Within DFT (PBEsol), Zr4InSnN2 (space group P-6m2) is found to have a C<sub>33</sub> of 256.3 GPa, a C<sub>44</sub> of 93.62 GPa, a Poisson's ratio ν<sub>H</sub> in the Hill approximation of 0.265, a longitudinal sound speed in the polycrystalline material of 5.832 km/s, a polycrystalline transverse sound velocity of 3.297 km/s and an elastic Debye temperature θ<sub>D</sub> of 425.1 K. SrAg2Al3 (space group P6/mmm) was studied in HISS, where its C<sub>33</sub> equals 159.0 GPa, its C<sub>44</sub> equals 54.24 GPa, its Poisson's ratio ν<sub>H</sub> in the Hill approximation equals 0.204, its longitudinal sound speed in the polycrystalline material equals 5.213 km/s, its polycrystalline transverse sound velocity equals 3.178 km/s and its elastic Debye temperature θ<sub>D</sub> equals 382.9 K. SbB<sub>3</sub>N<sub>4</sub> (space group P-4m2) was studied in GFN1-xTB (tight binding), where its C<sub>33</sub> equals 407.0 GPa, its C<sub>44</sub> equals 32.81 GPa and its Poisson's ratio ν<sub>H</sub> in the Hill approximation equals 0.351. lanthanum zinc oxide (La<sub>2</sub>ZnO<sub>2</sub>) (space group I4/mmm) was studied in DFT (PBEsol), where its C<sub>33</sub> equals 74.97 GPa, its C<sub>44</sub> equals 9.40 GPa, its Poisson's ratio ν<sub>H</sub> in the Hill approximation equals 0.328, its longitudinal sound speed in the polycrystalline material equals 3.833 km/s, its polycrystalline transverse sound velocity equals 1.938 km/s and its elastic Debye temperature θ<sub>D</sub> equals 233.7 K. Within DFT (PBEsol), Ru<sub>3</sub>CuAl<sub>2</sub> intermetallic (space group P4/mmm) is found to have a C<sub>33</sub> of 306.6 GPa, a C<sub>44</sub> of 154.8 GPa, an orientationally averaged unscreened plasma frequency of 6.055 eV, a bare in-plane plasma frequency ω<sub>p</sub>,ab of 6.550 eV, an intraband plasma energy for polarisation parallel to the c axis of 4.917 eV and a direction-averaged ρλ of 6.030 10⁻¹⁶ Ω m². In<sub>3</sub>AlPSb<sub>3</sub> (space group P3m1) was studied in DFT (PBEsol), where its C<sub>33</sub> equals 99.08 GPa, its C<sub>44</sub> equals 18.66 GPa, its Poisson's ratio ν<sub>H</sub> in the Hill approximation equals 0.307, its calculated Vickers hardness (empirical relation) equals 3.235 GPa, its longitudinal sound speed in the polycrystalline material equals 3.856 km/s and its polycrystalline transverse sound velocity equals 2.033 km/s. Within HSE06 hybrid DFT, Sr<sub>4</sub>AuGa intermetallic (space group P4/mmm) is found to have a C<sub>33</sub> of 27.81 GPa, a C<sub>44</sub> of 8.85 GPa, a Poisson's ratio ν<sub>H</sub> in the Hill approximation of 0.296, a longitudinal sound speed in the polycrystalline material of 2.707 km/s, a polycrystalline transverse sound velocity of 1.457 km/s and an elastic Debye temperature θ<sub>D</sub> of 144.6 K. Nb3S2 (space group I4/mmm) was studied in rVV10, where its C<sub>33</sub> equals 53.24 GPa, its C<sub>44</sub> equals 23.90 GPa and its Poisson's ratio ν<sub>H</sub> in the Hill approximation equals 0.223. LaCuGa<sub>2</sub>Al<sub>4</sub> intermetallic (space group P4/mmm) was studied in HSE06 hybrid DFT, where its C<sub>33</sub> equals 163.9 GPa, its C<sub>44</sub> equals 60.31 GPa, its Poisson's ratio ν<sub>H</sub> in the Hill approximation equals 0.264, its longitudinal sound speed in the polycrystalline material equals 5.411 km/s, its polycrystalline transverse sound velocity equals 3.063 km/s and its elastic Debye temperature θ<sub>D</sub> equals 382.1 K. Within r²SCAN+rVV10, Hf2PtSe4Te2 (space group P3m1) is found to have a C<sub>33</sub> of 32.84 GPa, a C<sub>44</sub> of 11.86 GPa and a Poisson's ratio ν<sub>H</sub> in the Hill approximation of 0.228. Within optPBE-vdW, titanium aluminum selenide (TiAlSe) (space group P4/nmm) is found to have a C<sub>33</sub> of 142.1 GPa, a C<sub>44</sub> of 50.99 GPa and a Poisson's ratio ν<sub>H</sub> in the Hill approximation of 0.284. strontium ruthenium iridium selenide (SrRuIrSe<sub>6</sub>) (space group P312) was studied in r2SCAN meta-GGA, where its C<sub>33</sub> equals 55.95 GPa, its C<sub>44</sub> equals 31.26 GPa, its Poisson's ratio ν<sub>H</sub> in the Hill approximation equals 0.334, its longitudinal sound speed in the polycrystalline material equals 3.849 km/s, its polycrystalline transverse sound velocity equals 1.924 km/s and its elastic Debye temperature θ<sub>D</sub> equals 224.7 K.